slab model of the monoclinic Hf0.5Zr0.5O2 (001) surface (P21/c, free-standing, 6 cation layers), Hf and Zr in alternate planes, 2×1 cell, bare, doped with 1 Ta for Hf and 1 N for O per 53 Å² cell, dopants in the middle layers; r²SCAN+rVV10 (remark: not checked against measurements); shortest interatomic distance between Ta and N 1.97 angstrom; average change in bond vectors far from the dopants 0.01 angstrom